| Crystal | Space group | Case | Functional | Remark | Result |
|---|---|---|---|---|---|
| Ni₃PdLa₂As₄ | P4̄m2 | neutral palladium-on-nickel antisite (Pd_Ni) (4-fold site), 30-atom cell | r²SCAN+rVV10 | - | average DOS within approximately ±0.4 eV of the Fermi level 0.442 states/eV per atom |
| OsLi₃O₄ | C2/m | - | SevenNet-l3i5 (machine-learned potential) | not the ground state; without LO-TO splitting | highest phonon wavenumber at q = 0 (without LO–TO splitting) 690 cm⁻¹ |
| B20 RuGe | P2₁3 | chromium at the ruthenium position (Cr_Ru), 1 in 16 | TASK | doubtful: the moment doesn't fit the electron count, so bands are partly filled on this k-mesh | net magnetic moment of the simulation cell (spin only) 3.403 μB; largest local magnetic moment (spin contribution) 3.535 μB |
| AuIr₂Ti₂ | P4/mbm | cobalt at the iridium position (Co_Ir), 1 in 12 | PET-OMat-S (machine-learned potential) | - | substitution energy E_sub 0.76 eV |